Computed values

compound, space group, functional, remark, "E_mix (ref. TiTe and TiSe, both P4/nmm) [meV per atom]"
monoclinic Ti3TeSe2, "C2/m, #12", MACE-MPA-0 (machine-learned potential), doubtful: it includes the strain energy of another functional's geometry, 11.59